{"formula": "Pb2TiSnO6", "sg": "Pmm2", "case": "+1.5% biaxial strain in the (001) plane, other dimensions held", "xc": "PBEsol", "mean electron mass [m_e]": 0.57}
{"formula": "high-temperature clinoenstatite (magnesium metasilicate)", "case": "+0.75% biaxial strain parallel to (001)", "xc": "PBE", "mean electron mass [m_e]": 0.43}
{"formula": "LaSnScTiO6", "sg": "#216", "xc": "PBE", "remark": "doubtful", "mean electron mass [m_e]": 0.97}
{"formula": "HfZr3O8", "sg": "Pmm2", "case": "+2.25% shear strain between [100] and [010]", "xc": "PBEsol", "mean electron mass [m_e]": 0.80}
{"formula": "Bi3V3N8", "sg": "#6", "case": "+1.2% uniaxial strain parallel to [100]", "xc": "PBE", "mean electron mass [m_e]": 0.74}
{"formula": "HfGeSi2O8", "sg": "#119", "xc": "LAK", "mean electron mass [m_e]": 0.42}
{"formula": "NbVO5", "sg": "#8", "case": "-3.6% (001) biaxial strain, out-of-plane dimension fixed", "xc": "PBE", "mean electron mass [m_e]": 1.36}
{"formula": "ScSnSe2I", "sg": "#119", "xc": "PBEsol", "mean electron mass [m_e]": 0.21}